Calculations on orthorhombic TaWSi₂C₄ [P222₁] (SL with (m, n) = (2, 2)) with LDA (remark: doubtful: it includes the strain energy of another functional's geometry) yield an E_f of 0.30 eV/atom.
Calculations on a sheet of cobalt ditelluride with rev-vdW-DF2 yield an E_f of -0.06 eV/atom.
With PET-OMat-S (machine-learned potential), we obtain for orthorhombic ordered Cd₀.₅Hg₀.₅S₀.₅Te₀.₅ [Pmm2] an E_f of -0.32 eV/atom.
With r2SCAN, we obtain for monoclinic BaCaZrNbO₆ [Cm] (SL with (m, n) = (1, 1)) an E_f of -3.31 eV/atom.
With PET-OMAD-S (machine-learned potential), we obtain for trigonal ordered Al₀.₅Ga₀.₅BP₂ [P3m1] (SL with (m, n) = (2, 2)) an E_f of -0.19 eV/atom.
With PET-OMat-S (machine-learned potential), we obtain for trigonal ordered Cd₀.₅Hg₀.₅S [P3m1] an E_f of -0.38 eV/atom.
With PBEsol, we obtain for orthorhombic MnNi₆Co intermetallic [Amm2] an E_f of -0.01 eV/atom.
Calculations on orthorhombic platinum nickel silicide PtNiSi₂ [Pmn2₁] with PET-OMat-S (machine-learned potential) yield an E_f of -0.55 eV/atom.
Calculations on monoclinic rubidium silver yttrium fluoride RbAgY₂F₈ [P2₁/m] (SL with (m, n) = (2, 2)) with LDA yield an E_f of -3.71 eV/atom.
Calculations on a sheet of InGaTe2 with LDA yield an E_f of -0.24 eV/atom.
With revPBE+D3(BJ), we obtain for tetragonal La₂SbF₂Cl [P4mm] (remark: doubtful: it includes the strain energy of another functional's geometry) an E_f of -2.71 eV/atom.
With r2SCAN, we obtain for CoPdNi2Ge2Si2 [Pmm2] (2 + 2 superlattice) an E_f of -0.24 eV/atom.